We ran DFT-r2SCAN on the iron aluminum silicide Fe4Al3Si (P-1) and found that its compression modulus is 125 GPa.
When Cu2SnSeS2 (Imm2) is calculated with r²SCAN+rVV10, the G-modulus is 28 GPa and the elastic modulus (E) is 74 GPa.
When Mg8MnIn7F40 (C2) is calculated with DFT-r2SCAN, the atomic volume is 12.9 Å³ per atom.
When a (110) slab of yttrium nickel indium germanide Y2NiInGe5 (Amm2) (NM calculation) is calculated with DFT-r2SCAN, the surface energy σ is 0.98 J/m².
When the barium niobium vanadium oxide BaNb2V2O11 (R-3m) is calculated with DFT-r2SCAN, the net magnetization is 0.00 Bohr magnetons per atom.
When the Co-Ru-Ga compound CoRu6Ga (P4/mmm) is calculated with DFT-r2SCAN, the maximum local moment m_max is 1.81 Bohr magnetons, the μ_0M_s is 0.00 T, the abs(P(E_F)) is 0.00 % and the E(lowest non-FM order) − E(FM) is -17 meV per magnetic atom.
When Rh6AgIn5 (Cmmm) is calculated with DFT-r2SCAN, the atomic volume is 16.2 Å³ per atom.
When a (130) slab of tungsten nickel boride W3NiB3 (Cmcm) is calculated with the study of adsorption in HSE06+D4 (starting from r²SCAN's structures), the energy change on oxygen adsorption using the HSE06 hybrid functional with Grimme's D4 dispersion is -1.81 eV.
When a dilute Cr solute in zirconium chromium silicide Zr48CrSi15 (P1) is calculated with DFT (LDA), the impurity solution enthalpy is 0.94 eV, the dopant solution enthalpy ΔH_sol at the solid solubility limit is 0.97 eV, the change in supercell volume induced by a single dopant atom is -1.1 Å³ and the binding energy of the impurity-vacancy pair is 0.19 eV.
We ran DFT-r2SCAN on inverse perovskite Sc3AlN and found that its enthalpy of formation is -1.20 eV/atom.
We ran r²SCAN+rVV10 on the copper mercury aluminum selenide CuHg2AlSe4 (I-4) and found that its G-modulus is 20 GPa and its elastic modulus (E) is 54 GPa.
When the cesium palladium fluoride CsPd2F5 (Imma) is calculated with DFT-r2SCAN, the G-modulus is 13 GPa and the elastic modulus (E) is 35 GPa.